HfTaMn<sub>2</sub> (P4/mmm), Sc incorporated on the Hf sublattice, site fraction 1/8
functional: DFT-PBEsol
remark: doubtful
net magnetic moment of the simulation cell (spin only): 0.003 μ_B

SrCrF<sub>4</sub> (I4/mcm), neutral Cr-on-Sr antisite defect, periodic cell with 24 atoms
functional: AM05+U
net magnetic moment of the simulation cell (spin only): 20 μ_B
largest single-site spin moment (m<sub>max</sub>): 3.783 μ_B

LaHBr2 (P63/mmc), neutral La vacancy, 32-atom cell
functional: rev-vdW-DF2
net magnetic moment of the simulation cell (spin only): 1.001 μ_B
largest single-site spin moment (m<sub>max</sub>): 0.208 μ_B

Cs<sub>2</sub>AsTe<sub>3</sub> (P2<sub>1</sub>/c), neutral As vacancy, periodic cell with 24 atoms
functional: PBEsol+D3(BJ)
net magnetic moment of the simulation cell (spin only): 1 μ_B
largest single-site spin moment (m<sub>max</sub>): 0.246 μ_B

CsBaIrH<sub>6</sub> (F-43m), Ni incorporated on the Ir sublattice, site fraction 1/8
functional: DFT (r2SCAN)
net magnetic moment of the simulation cell (spin only): 1 μ_B
largest single-site spin moment (m<sub>max</sub>): 0.396 μ_B

MgAl2Se4 (I-42m), As substituting for Se, 1 in 20
functional: DFT (LDA)
net magnetic moment of the simulation cell (spin only): 0.998 μ_B
largest single-site spin moment (m<sub>max</sub>): 0.289 μ_B

rock-salt MgSe (Fm-3m), Sn substituting for Se, 1 in 27
functional: r²SCAN+D3(BJ)
net magnetic moment of the simulation cell (spin only): 2 μ_B
largest single-site spin moment (m<sub>max</sub>): 0.630 μ_B

SrTaF<sub>7</sub> (P2<sub>1</sub>/m), Se incorporated on the F sublattice (site 3 of 5), site fraction 1/28
functional: BEEF-vdW
net magnetic moment of the simulation cell (spin only): 1 μ_B
largest single-site spin moment (m<sub>max</sub>): 0.563 μ_B

Tl3TeO3F3 (R3), Zn substituting for Tl (next to 3 F and 3 O), 1 in 9
functional: r²SCAN+rVV10
net magnetic moment of the simulation cell (spin only): 1 μ_B
largest single-site spin moment (m<sub>max</sub>): 0.227 μ_B

gamma-GaSe, Re incorporated on the Se sublattice (site 2 of 2), site fraction 1/14
functional: rVV10
net magnetic moment of the simulation cell (spin only): 3 μ_B

rock-salt MgO, Ga incorporated on the Mg sublattice, site fraction 1/16
functional: optB86b-vdW+SOC
remark: doubtful: the moment doesn't fit the electron count, so bands are partly filled on this k-mesh
net magnetic moment of the simulation cell (spin only): 0.594 μ_B
largest single-site spin moment (m<sub>max</sub>): 0.236 μ_B
max. abs. orbital moment on a single atom: 0.000 μ_B

Ba<sub>2</sub>SrCl<sub>6</sub> (P-62m), Se incorporated on the Cl sublattice (12-fold site), site fraction 1/36
functional: DFT-PBEsol
net magnetic moment of the simulation cell (spin only): 1 μ_B
largest single-site spin moment (m<sub>max</sub>): 0.667 μ_B

H<sub>2</sub>NiC<sub>2</sub>N<sub>4</sub> (Pnnm), Bi incorporated on the Ni sublattice, site fraction 1/4
functional: PBEsol+SOC
net magnetic moment of the simulation cell (spin only): 5.002 μ_B
largest single-site spin moment (m<sub>max</sub>): 1.384 μ_B
max. abs. orbital moment on a single atom: 0.137 μ_B

delafossite CuInO2 (R-3m), Er substituting for In, 1 in 7
functional: DFT-PBEsol
net magnetic moment of the simulation cell (spin only): 3 μ_B
largest single-site spin moment (m<sub>max</sub>): 2.767 μ_B

eldfellite (NaFeS<sub>2</sub>O<sub>8</sub>), neutral Fe-on-S antisite defect, periodic cell with 36 atoms
functional: GAM
remark: not the ground state
net magnetic moment of the simulation cell (spin only): 17 μ_B
largest single-site spin moment (m<sub>max</sub>): 4.046 μ_B

CuZrBr<sub>6</sub> (C2), neutral Br vacancy (next to 1 Cu), periodic cell with 32 atoms
functional: BEEF-vdW
net magnetic moment of the simulation cell (spin only): 2.999 μ_B
largest single-site spin moment (m<sub>max</sub>): 0.400 μ_B